Q: What does DFT (r2SCAN) give for Ho2NiAs2 (P63/mmc, #194)?
A: The EPC constant λ is 0.24, the proportion of the total e-ph coupling strength λ carried by the three lowest-lying branches is 27 %, the T_c (superconducting, no 4f moments) is 0.00 K, the anisotropic superconducting T_c neglecting 4f magnetic moments is 0.00 K, the phonon-enhanced Sommerfeld coefficient is 3.0 mJ/(K² mol of formula units) and the N_↑(E_F) + N_↓(E_F) is 0.20 per eV per atom.

Q: What does r2SCAN+rVV10 give for WTe2 (R3m) (at 600 K)?
A: The κ_ph ∥ a is 13 W/mK, the b-axis lattice thermal conductivity is 13 W/mK and the c-axis phonon thermal conductivity k_ph is 0.90 W/mK.